Q: What does LDA give for SnSeO in P31, #144 ((0001) in-plane biaxial strain of +0.5%)?
A: The mh* (harmonic average over directions) is 1.260 m₀.